Within SCAN, Rh3Ge2Se2 in R-3m is found to have a DOS near E$_{F}$ (about ±0.2 eV) of 0.360 states/eV per atom.

GaAl$_{2}$P$_{3}$ in P3m1 was studied in DFT-LDA, where its V/N equals 20.2 Å3/atom.

Cd2HgF6 in P-3m1 (-1.5% biaxial strain in the (0001) plane) was studied in HSE06@PBE, where its theoretical E$_{g}$ (direct) equals 3.863 eV.

Within DFT (PBE), TaV$_{3}$O$_{8}$ in Cmmm is found to have a theoretical energy gap of 0.00 eV.

Within SevenNet-l3i5+D3(BJ) (machine-learned potential), YTaBr$_{7}$Cl in P1 is found to have a V/N of 32.1 Å3/atom.

InAl$_{2}$BN$_{4}$ in Pm (constrained to the GaAl$_{2}$BN$_{4}$ lattice) was studied in HSE06 hybrid DFT, where its theoretical energy gap equals 3.87 eV.

MgSn$_{2}$CdS$_{4}$ in Cmmm (external pressure of 6 GPa) was studied in LAK, where its theoretical energy gap equals 0.00 eV.

LuTaO$_{4}$ in Cmmm was studied in DFT (PBE), where its E$_{form}$ equals -3.19 eV atom⁻¹.